| formula | symmetry | case | experimental value | functional | result |
|---|---|---|---|---|---|
| Na2PtS2 | Immm, No. 71 | - | - | PET-OMAD-S+D3(BJ) (machine-learned potential) | lowest q = 0 optical phonon frequency ν_opt (minus sign if imaginary) 96.39 cm-1 |
| vacancy-ordered double perovskite cesium hexachloroplatinate(IV) | Fm-3m, No. 225 | uniaxially strained by +1.6% along [110] | unstrained Cs2PtCl6 (cubic I1_1, Fm-3m): refractive index = 1.757 (at 589 nm) | GGA-PBEsol | lowest q = 0 optical phonon frequency ν_opt (minus sign if imaginary) 45.79 cm-1; average high-frequency dielectric constant 3.220; direction-averaged n(0) 1.794 |
| Tl2HCl | P4/mmm, No. 123 | - | - | GGA-PBEsol | lowest q = 0 optical phonon frequency ν_opt (minus sign if imaginary) -461.5 cm-1 |
| In5GaAlSb7 | R3m, No. 160 | - | - | PET-MAD-S 1.6 (machine-learned potential) | lowest q = 0 optical phonon frequency ν_opt (minus sign if imaginary) 30.35 cm-1 |
| W2Ni | I4/mcm, No. 140 | - | - | PET-OMat-S (machine-learned potential) | lowest q = 0 optical phonon frequency ν_opt (minus sign if imaginary) 106.2 cm-1 |
| LaAlO | P4/nmm, No. 129 | - | - | r²SCAN | lowest q = 0 optical phonon frequency ν_opt (minus sign if imaginary) 49.99 cm-1 |
| CH7F5N6O2S | P-1, No. 2 | P = 2 GPa | - | r²SCAN+D3(BJ) | lowest q = 0 optical phonon frequency ν_opt (minus sign if imaginary) 49.31 cm-1 |
| ordered Al0.5In0.5S | R3m, No. 160 | - | - | PET-OMAD-S (machine-learned potential) | lowest q = 0 optical phonon frequency ν_opt (minus sign if imaginary) 40.82 cm-1 |
| AlIrNiGa | F-43m, No. 216 | - | - | GGA-PBEsol | lowest q = 0 optical phonon frequency ν_opt (minus sign if imaginary) 134.5 cm-1 |
| Ge7C | P-43m, No. 215 | - | - | DFT-LDA | lowest q = 0 optical phonon frequency ν_opt (minus sign if imaginary) 88.87 cm-1 |
| Fe3Pt2Co3 | P-4m2 | - | - | SevenNet-l3i5 (machine-learned potential) | lowest q = 0 optical phonon frequency ν_opt (minus sign if imaginary) -58.76 cm-1 |
| MnPt15 | Pm-3m | - | - | SevenNet-l3i5 (machine-learned potential) | lowest q = 0 optical phonon frequency ν_opt (minus sign if imaginary) -32.91 cm-1 |
| K2BaCd2S4 | C2/m, No. 12 | - | - | PET-MAD-S 1.6 (machine-learned potential) | lowest q = 0 optical phonon frequency ν_opt (minus sign if imaginary) 41.06 cm-1 |
| Hg3ZnSe3Te | Pmm2 | - | - | MACE-MPA-0 (machine-learned potential) | lowest q = 0 optical phonon frequency ν_opt (minus sign if imaginary) 15.73 cm-1 |
| MgHg4Zn3Se8 | P3m1, No. 156 | - | - | PET-MAD-S 1.6 (machine-learned potential) | lowest q = 0 optical phonon frequency ν_opt (minus sign if imaginary) 15.11 cm-1 |
| DyNb2Al4 | I4/mmm, No. 139 | - | - | MACE-MPA-0 (machine-learned potential) | lowest q = 0 optical phonon frequency ν_opt (minus sign if imaginary) 84.14 cm-1 |